First-principles data

compound, symmetry, system, functional, result
tetragonal MgHfZr2N4, P4/mmm, H at an interstitial site, DFT (r2SCAN), ΔV_rel(H_i) 3.2 Å³
Ca7Cu8NiO16, Amm2, -, r²SCAN+U, density 4.90 g cm⁻³; E_compound − E_competing phases 53 meV atom⁻¹
monoclinic TiV5C6, C2/m, H at an interstitial site, DFT (r2SCAN), H binding energy (one added atom) -1.56 eV; ΔV_rel(H_i) 3.7 Å³; net cell magnetic moment change ΔM for one added H atom 0.00 μB
monoclinic Cs2MgSiTe4, P2/c, -, r²SCAN+rVV10, ΔE_f -0.91 eV/atom